Computed values

When a neutral vacant hafnium site (VHf) in orthorhombic hafnium tantalum niobium nitride HfTaNb2N4 (Pmm2, #25) (pure-element reservoirs, 32-atom supercell) is calculated with LDA, the defect formation enthalpy ΔH_f is 3.28 eV. When the (001) surface of alpha-CsReO4 (I41/amd) (7.3 Å film) is calculated with LDA (remark: doubtful: it includes the strain energy of another functional's geometry), the specific surface energy is 0.19 J/m2. We ran r²SCAN on Pb substituting for In (site 1 of 2) in In2GaSb3 (P3m1) (1 in 8) (remark: doubtful: it includes the strain energy of another functional's geometry) and found that its ΔE_sub is 1.08 eV. We ran PBE on monoclinic sodium manganese dioxide (P2/c, #13) and found that its lattice constant a is 2.858 Å, its b lattice parameter is 6.347 Å and its unit-cell edge length c is 5.679 Å. When zinc incorporated on the indium sublattice (ZnIn) in monoclinic copper indium aluminum oxide Cu3In2AlO6 (C2/m, #12) (substituted fraction x = 1/6) is calculated with PBEsol, the lattice constant a is 11.54 Å, the b lattice parameter is 3.100 Å, the unit-cell edge length c is 9.339 Å, the mean distance between the dopant and its 6 nearest neighbours is 2.111 Å and the relative change in volume per atom is -1.952 %. We ran LDA on a neutral cadmium antisite on the platinum site (CdPt) in rhombohedral cadmium platinum fluoride CdPtF6 (R-3, #148) (pure-element reservoirs, 32-atom supercell) (remark: doubtful: it includes the strain energy of another functional's geometry) and found that its defect formation enthalpy ΔH_f is 0.67 eV. When orthorhombic Hg2Zn3S4Se (Imm2, #44) is calculated with Stillinger-Weber (force field), the volume per atom is 22.4 Å3/atom. We ran r²SCAN on trigonal GeSi7 (P3m1, #156) and found that its lattice constant a is 3.853 Å and its unit-cell edge length c is 12.66 Å.